DFT results

## GeSe₄Tl₄ (space group C2/c)
r2SCAN+rVV10 results
atomic volume: 29.2 A^3/atom

## Na₅O₅Pu (space group C2/m)
r²SCAN results
Pu–O nearest-neighbor distance: 2.10 Å
Na–O nearest-neighbor distance: 2.24 Å

## CsZnCrSe3 (space group P21/m)
r2SCAN+rVV10 results
net magnetization: 0.50 Bohr magnetons per atom

## tribarium silicate (space group I4/mcm)
r²SCAN results
silicon electric field gradient (Vzz): -0.82 ×10²¹ V/m²
Si quadrupolar asymmetry parameter ηQ: 0.00

## As₃GeNi₄Sr₂ (space group P4̄m2)
r²SCAN results
(ρλ)_max (worst transport axis): 21.9 ×10⁻¹⁶ Ω m²

## dicopper tin trisulfide (space group Imm2)
r²SCAN results
density of states at the Fermi level with spin-orbit coupling: 0.014 per eV per atom

## Mg3Cr3O8 (space group R-3m)
r2SCAN+U results
average Bader volume per Mg atom: 5.0 Å³
average Bader volume per Cr atom: 7.3 Å³
average Bader volume per O atom: 13.5 Å³

## BaIr₂Sn₂ (space group I4/mmm), Mössbauer hyperfine parameters of 119Sn
r²SCAN results
isomeric shift of Sn referred to CaSnO₃ or SnO₂: 1.71 mm/s
Sn quadrupole splitting: -0.70 mm/s
tin electric field gradient (Vzz): 8.49 ×10²¹ V/m²
Sn quadrupolar asymmetry parameter ηQ: 0.00

## NiO₆SrTe (space group P312)
HSE06 results
calculated minimum direct energy gap: 3.25 eV
calculated SOC-corrected band gap: 3.18 eV

## CuAu5Bi (space group P4/mmm)
r²SCAN results
Bader partial charge averaged over Cu sites: 0.44 e
Bader partial charge averaged over Au sites: -0.21 e
Bader partial charge averaged over Bi sites: 0.63 e

## Sn6As2Te3Se (space group C2/m), 119Sn Mössbauer spectrum
r2SCAN+rVV10 results
average isomer shift relative to CaSnO₃ or SnO₂: 3.13 mm/s

## Bi₄SrTi₃ (space group Fmmm)
r2SCAN+rVV10 results
elastic modulus c44: 31.2 GPa
elastic modulus c55: 36.2 GPa
elastic modulus c66: 49.4 GPa